compound  symmetry  theory  states at the Fermi level [per eV per atom]
Cr4MgS8  R3m, #160  DFT-r2SCAN  0.23
AgBa2Ge2Si  Fmmm, #69  DFT-r2SCAN  0.15
kappa-Mo4Hf9B  -  DFT-r2SCAN  0.57
Co5FeSc2B2  P4/mbm, #127  DFT-r2SCAN  0.20
IrCaBO5  P-1, #2  DFT-r2SCAN  0.19
La2Zn  Cmcm  DFT-r2SCAN  1.04
Al3AgLa2  Fmmm, #69  DFT-r2SCAN  0.76
Ni2CoW  Cmcm, #63  DFT-r2SCAN  0.46
Ag4CuPd4  I4/mmm, #139  DFT-r2SCAN  0.31
PuSc3S4  R-3m, #166  DFT-r2SCAN  0.70
HfRhGe  Pnma  DFT-r2SCAN  0.64
Pd5ScTe  P4/mmm, #123  DFT-r2SCAN  0.47
ZnCuRh2  C2/m, #12  DFT-r2SCAN  0.83
Zn5Rh6Fe  Immm, #71  DFT-r2SCAN  0.43
Au3Co2Zr3  P-62m, #189  DFT-r2SCAN  0.55
Rh2CeGe2  I4/mmm, #139  DFT-r2SCAN  0.76
Sr3La3Au4  Amm2  DFT-r2SCAN  0.76
La6As3P2Te  C2/m, #12  r2SCAN+rVV10  0.21
Ga2Mn3VC2  P3m1, #156  DFT-r2SCAN  0.26
Au2IrMg4  R-3m, #166  DFT-r2SCAN  0.38
Zr3CuC  Cmcm  DFT-r2SCAN  0.49
Rh3ZrY4  I4/mcm, #140  DFT-r2SCAN  0.87
Zn2MnRa2As2O2  I4/mmm, #139  DFT-r2SCAN  0.049
Al4Ga3MgBa2  P-4m2, #115  DFT-r2SCAN  0.24